Simulation summary

Compound; Space group; System; Method; Remark; Result
hexagonal Zr₃O; P6₃22; Cr substituting for Zr (CrZr), substituted fraction x = 1/18; hybrid DFT (HSE06); doubtful: the cell isn't fully relaxed; "density of states within about 0.4 eV of the Fermi energy 0.450 states/eV per atom; spin polarization around the Fermi energy 3.68 %; net magnetic moment of the simulation cell (spin only) 3.05 Bohr magnetons; largest local magnetic moment (spin contribution) 3.659 Bohr magnetons"
La2Pd3Zn6; P31m; neutral Zn interstitial, 33-atom cell; hybrid DFT (HSE06); -; density of states within about 0.4 eV of the Fermi energy 0.392 states/eV per atom
hexagonal AuPt (101̄0) surface; P6₃/mmc; 9.7 Å thick layer; HISS; doubtful; density of states within about 0.4 eV of the Fermi energy 0.434 states/eV per atom
orthorhombic Hf₃Se; Cmcm; Nb substituting for Hf (NbHf) (15-fold site), substituted fraction x = 1/18; optB88-vdW; -; density of states within about 0.4 eV of the Fermi energy 0.673 states/eV per atom
Sr2Mg3GaSn4; P-4m2; -; LAK; -; density of states within about 0.4 eV of the Fermi energy 0.240 states/eV per atom
TiAl3-type InPd₃; -; Lu substituting for Pd (LuPd) (site 1 of 2), 6.67% Lu substitution; DFT-PBEsol; -; density of states within about 0.4 eV of the Fermi energy 0.386 states/eV per atom
MoPt2Si2Ge; Pmc21; -; DFT-PBEsol; -; "density of states within about 0.4 eV of the Fermi energy 0.231 states/eV per atom; G_VRH 95.91 GPa; E_VRH 248.4 GPa; Poisson's ratio (Voigt–Reuss–Hill average) 0.295; isotropic aggregate VP 5.382 km s⁻¹; aggregate shear-wave velocity VS 2.902 km s⁻¹"
perovskite TiYO₃; -; S substituting for O (SO) (4-fold site), substituted fraction x = 1/24; DFT-PBEsol; doubtful: the moment doesn't fit the electron count, so bands are partly filled on this k-mesh; "density of states within about 0.4 eV of the Fermi energy 0.424 states/eV per atom; spin polarization around the Fermi energy 58.75 %; net magnetic moment of the simulation cell (spin only) 7.763 Bohr magnetons; largest local magnetic moment (spin contribution) 0.663 Bohr magnetons"
trigonal Sn₃Sb₂Se₆; P3̄1m; Al substituting for Sn (AlSn) (site 2 of 2), substituted fraction x = 1/9; DFT (r2SCAN); doubtful; density of states within about 0.4 eV of the Fermi energy 0.252 states/eV per atom
YMn6Ge6; P6/mmm; As substituting for Ge (site 2 of 3), 16.7% As; rVV10; -; "density of states within about 0.4 eV of the Fermi energy 0.581 states/eV per atom; spin polarization around the Fermi energy -4.01 %; net magnetic moment of the simulation cell (spin only) 11.35 Bohr magnetons; largest local magnetic moment (spin contribution) 2.021 Bohr magnetons"
monoclinic Pb₄Au₂Sr₃; C2/m; -; DFT-PBEsol; -; "density of states within about 0.4 eV of the Fermi energy 0.411 states/eV per atom; G_VRH 18.15 GPa; E_VRH 47.55 GPa; max. Γ phonon freq. (computed cell) 126.7 cm^-1; Poisson's ratio (Voigt–Reuss–Hill average) 0.310; isotropic aggregate VP 2.667 km s⁻¹"
α-FeSi₂; -; As substituting for Si (AsSi), substituted fraction x = 1/16; DFT-PBEsol; -; "density of states within about 0.4 eV of the Fermi energy 0.475 states/eV per atom; spin polarization around the Fermi energy 8.69 %; largest local magnetic moment (spin contribution) 0.099 Bohr magnetons"
WC-type NbN; -; Mo substituting for Nb (MoNb), 25% Mo substitution; hybrid DFT (HSE06); -; density of states within about 0.4 eV of the Fermi energy 0.203 states/eV per atom
monoclinic Sn₂Ag₃NiPd₂; Pm; Li substituting for Pd (LiPd) (site 2 of 2), substituted fraction x = 1/8; HSE03; -; density of states within about 0.4 eV of the Fermi energy 0.341 states/eV per atom
Y3Si2; P4/mbm; -; hybrid DFT (HSE06); -; density of states within about 0.4 eV of the Fermi energy 0.625 states/eV per atom
tetragonal ordered Hf₀.₅Ti₁.₅CN; P4mm; vanadium substituting for Ti (site 1 of 3), substituted fraction x = 1/12; r2SCAN+rVV10; -; "density of states within about 0.4 eV of the Fermi energy 0.274 states/eV per atom; spin polarization around the Fermi energy 2.65 %; net magnetic moment of the simulation cell (spin only) 1.366 Bohr magnetons; largest local magnetic moment (spin contribution) 1.546 Bohr magnetons"
SrHfB2C2; P-3m1; neutral Hf vacancy, 24-atom cell; LAK; -; density of states within about 0.4 eV of the Fermi energy 0.177 states/eV per atom
TiRh6Al5; Cmmm; neutral Al vacancy (site 1 of 3), 36-atom cell; r2SCAN+rVV10; -; density of states within about 0.4 eV of the Fermi energy 0.293 states/eV per atom
hexagonal Al₃ZnNb₂; P6₃/mmc; Ni substituting for Zn (NiZn), substituted fraction x = 1/6; DFT (r2SCAN); -; density of states within about 0.4 eV of the Fermi energy 0.321 states/eV per atom
rhombohedral MoTa₄SSe₉; R3m; -; r2SCAN+D3(BJ); -; density of states within about 0.4 eV of the Fermi energy 0.520 states/eV per atom
rhombohedral Nb₄Ta₃C₇; R3̄m; -; optB88-vdW; -; density of states within about 0.4 eV of the Fermi energy 0.343 states/eV per atom
tetragonal Al₂CuMo₅; P4̄m2; neutral Mo monovacancy (VMo) (next to 4 Al, 2 Cu and 8 Mo), 32-site supercell; hybrid DFT (HSE06); -; density of states within about 0.4 eV of the Fermi energy 0.430 states/eV per atom
hexagonal Pd₃C; P6₃22; -; hybrid DFT (HSE06); -; density of states within about 0.4 eV of the Fermi energy 0.303 states/eV per atom
rhombohedral TiLaO₃; R3̄c; neutral native O interstitial (Oᵢ), 30-site supercell; hybrid DFT (HSE06); -; density of states within about 0.4 eV of the Fermi energy 0.260 states/eV per atom